DFT results

Q: What does DFT-LDA give for monoclinic SnMoSeS₃ [Pm, monoclinic] (remark: doubtful: it includes the strain energy of another functional's geometry)?
A: The energy of mixing from SnMoSe4 and SnMoS4 in the P21/m structure is -4.157 meV/atom.

Q: What does r2SCAN+rVV10 give for SnMoSe2S2 [Pm] (remark: doubtful: it includes the strain energy of another functional's geometry)?
A: The energy of mixing from SnMoSe4 and SnMoS4 in the P21/m structure is 4.082 meV/atom.